Calculated properties

Mg3CdTe4 (space group P-43m), Ir on Mg's site, an ordered alloy by r2SCAN+rVV10 → Bader charge of the Ir atom (defect charge +2) -0.17 e, Bader charge of the Ir atom (defect charge 0) -0.11 e, Bader charge of the Ir atom (defect charge -1) -0.28 e
hexagonal La<sub>2</sub>O<sub>3</sub>, Ir<sub>La</sub> by r²SCAN → Bader charge of the Ir atom (defect charge -2) 0.46 e, Bader charge of the Ir atom (defect charge -4) -0.43 e
InAl<sub>3</sub>As<sub>4</sub> (space group P-43m), Ir<sub>Al</sub>, an ordered alloy by r²SCAN → Bader charge of the Ir atom (defect charge +2) -0.18 e, Bader charge of the Ir atom (defect charge +1) -0.18 e
In3AlAs4 (space group P-43m), Ir on In's site, an ordered alloy by r2SCAN+rVV10 → Bader charge of the Ir atom (defect charge +2) -0.20 e, Bader charge of the Ir atom (defect charge +1) -0.20 e